Computed values

formula; symmetry; system; functional; remark; result; experiment
Hf₀.₅Zr₀.₅O₂:Sc (Pca2₁, 6.25% cation-site substitution, 1.56% of O sites vacant for charge balance); -; (111) film at -3% biaxial strain, one quasi-random Hf15Zr15Sc2O63 cell; r2SCAN; not checked against measurements; "lattice parameter a 5.183 Å; lattice constant b 4.999 Å; c lattice parameter 5.053 Å"; -
wurtzite AlN with Be on 8.33% of the cation sites and Si on 8.33% of the cation sites; -; stress-free, one quasi-random Al40Be4Si4N48 cell; LDA; not checked against measurements; "lattice parameter a 3.056 Å; c lattice parameter 4.891 Å"; -
nickel; Fm3̄m; -; r2SCAN; -; lattice parameter a 3.476 Å; a = 3.524 Å (fcc, 298 K)
anatase TiO₂ with 1 Ti replaced by Sn in a supercell of 16 formula units; -; stress-free, space group P-4m2, the ideal anatase cell's axes a ≤ b; PBEsol; not checked against measurements; "lattice parameter a 3.779 Å; lattice parameter b 3.779 Å; unit cell parameter c 9.650 Å; formula unit volume Vfu 34.46 Å^3"; -